{"formula": "orthorhombic HfScCuS₄", "sg": "#74", "case": "p-type transport", "xc": "HSE06+SOC", "Seebeck coefficient S at T = 900 K and doping concentration 1e+18 cm⁻³ [uV/K]": 580, "Seebeck coefficient S at T = 900 K and doping concentration 1e+19 cm⁻³ [uV/K]": 484, "Seebeck coefficient S at T = 900 K and doping concentration 1e+20 cm⁻³ [uV/K]": 292, "Seebeck coefficient S at T = 900 K and doping concentration 1e+21 cm⁻³ [uV/K]": 122}
{"formula": "triclinic BiY₃O₇", "sg": "#2", "case": "p-type transport", "xc": "r2SCAN+SOC", "Seebeck coefficient S at T = 900 K and doping concentration 1e+18 cm⁻³ [uV/K]": 803, "Seebeck coefficient S at T = 900 K and doping concentration 1e+19 cm⁻³ [uV/K]": 605, "Seebeck coefficient S at T = 900 K and doping concentration 1e+20 cm⁻³ [uV/K]": 407, "Seebeck coefficient S at T = 900 K and doping concentration 1e+21 cm⁻³ [uV/K]": 210}
{"formula": "rhombohedral ZnBa₃O₄", "sg": "#167", "case": "conduction-band electrons", "xc": "HSE06+SOC", "Seebeck coefficient S at T = 900 K and doping concentration 1e+18 cm⁻³ [uV/K]": -677, "Seebeck coefficient S at T = 900 K and doping concentration 1e+19 cm⁻³ [uV/K]": -478, "Seebeck coefficient S at T = 900 K and doping concentration 1e+20 cm⁻³ [uV/K]": -282, "Seebeck coefficient S at T = 900 K and doping concentration 1e+21 cm⁻³ [uV/K]": -102}
{"formula": "huntite-type YGa₃B₄O₁₂", "sg": "#155", "case": "p-type transport", "xc": "r2SCAN+SOC", "remark": "The holes are so heavy that they may hop rather than move in bands, which the calculation assumes", "Seebeck coefficient S at T = 900 K and doping concentration 1e+18 cm⁻³ [uV/K]": 813, "Seebeck coefficient S at T = 900 K and doping concentration 1e+19 cm⁻³ [uV/K]": 614, "Seebeck coefficient S at T = 900 K and doping concentration 1e+20 cm⁻³ [uV/K]": 416, "Seebeck coefficient S at T = 900 K and doping concentration 1e+21 cm⁻³ [uV/K]": 215}